DFT results

Task: estimate the r²SCAN result for ordered Cs₁.₅Na₀.₅ZnH₄ (P3̄m1, no. 164).
Answer: distance to the next valence band 0.19 eV

Task: estimate the r²SCAN result for Ca3Ag2F8 (P2/m).
Answer: distance to the next valence band 0.17 eV

Task: estimate the r²SCAN result for elpasolite ScNaCs₂F₆.
Answer: distance to the next valence band 0.00 eV

Q: What does r2SCAN+rVV10 give for CH₄N₄O₂ (Fdd2, no. 43)?
A: The distance to the next valence band is 0.00 eV.

Q: What does r²SCAN give for sodium copper aluminum selenide (NaCuAl₂Se₄) (I4̄2m, no. 121)?
A: The distance to the next valence band is 0.00 eV.

Task: estimate the r²SCAN result for cesium nickel sulfide (Cs₂Ni₃S₄) (Fmmm, no. 69).
Answer: distance to the next valence band 0.03 eV

Task: estimate the r²SCAN result for ZnPr₂GeO₆ (R3̄, no. 148).
Answer: distance to the next valence band 0.00 eV

Q: What does r²SCAN give for Dion–Jacobson layered perovskite Nb₂LaCsO₇?
A: The distance to the next valence band is 0.00 eV.

Task: estimate the r²SCAN result for sodium lithium bismuth sulfide (NaLi₂Bi₃S₆) (C2/m, no. 12).
Answer: distance to the next valence band 0.08 eV

Task: estimate the r2SCAN+rVV10 result for MgCO₃·3H₂O (P2₁/c, no. 14).
Answer: distance to the next valence band 0.00 eV

Q: What does r²SCAN give for NaZnO₃H₃ (P4₂bc, no. 106)?
A: The distance to the next valence band is 0.00 eV.

Task: estimate the r2SCAN+rVV10 result for MgSO₃·6H₂O (R3, no. 146).
Answer: distance to the next valence band 0.87 eV

Task: estimate the r2SCAN+rVV10 result for (ClO2)SbF6 (P2/c).
Answer: distance to the next valence band 0.00 eV

Q: What does r²SCAN give for Ho₃LiGe₂O₈F₂ (C2/c, no. 15)?
A: The distance to the next valence band is 0.00 eV.

Task: estimate the r2SCAN+rVV10 result for sodium platinum bromide (Na₂PtBr₄) (I4/mmm, no. 139).
Answer: distance to the next valence band 0.00 eV

Q: What does r²SCAN give for SrBF₁₀P (P6̄2m, no. 189)?
A: The distance to the next valence band is 0.00 eV.

Task: estimate the r2SCAN+rVV10 result for C₁₁H₁₂O₅N₂ (P1, no. 1).
Answer: distance to the next valence band 0.20 eV

Task: estimate the r2SCAN+rVV10 result for ZrCs₂I₄Cl₂ (C2/m, no. 12).
Answer: distance to the next valence band 0.04 eV

Task: estimate the r2SCAN+rVV10 result for Sr3P4 (Fdd2).
Answer: distance to the next valence band 0.00 eV

Task: estimate the r2SCAN+rVV10 result for francium copper chloride (FrCuCl₆) (P1̄, no. 2).
Answer: distance to the next valence band 0.40 eV

Q: What does r2SCAN+rVV10 give for Fr2KYCl6 (Fm-3m)?
A: The distance to the next valence band is 0.00 eV.

Q: What does r²SCAN give for Ba(ClO₄)₂·3H₂O (P6₃/m, no. 176)?
A: The distance to the next valence band is 0.00 eV.

Q: What does r²SCAN give for Au7P10I (P-62m)?
A: The distance to the next valence band is 0.29 eV.

Q: What does r²SCAN give for Na₃Ti₂O₁₀P₂F (Fmm2, no. 42)?
A: The distance to the next valence band is 0.31 eV.